DFT results

formula; space group; method; photon-energy span of the optically clear window above the lowest-lying plasmon mode [eV]; spectral bandwidth of optical hyperbolicity [eV]; CIELAB chroma; L*; color coordinate a*; b* color value (+ yellow, − blue)
Rb3O; #193; r²SCAN; 0.16; 0.00; 28; 42; 3; 28
In2SnSe3; #164; r2SCAN+rVV10; 0.00; 0.00; 10; 71; -4; -9
Ba3NTe; #221; r2SCAN+rVV10; 0.00; 0.00; 14; 34; 9; -11
CaSc3O2N2; #65; r²SCAN; 1.19; 0.00; 37; 24; 25; -27
Mg5SiO4; #166; r²SCAN; 0.27; 1.16; 27; 76; -7; 27
Sc4SbTeBr4; #10; r²SCAN; 0.17; 0.65; 4; 44; -2; -3
LiZrSe2; #141; r²SCAN; 0.00; 0.78; 9; 51; 2; -9
Y14N9S5; #166; r²SCAN; 0.00; 0.50; 31; 43; 31; 3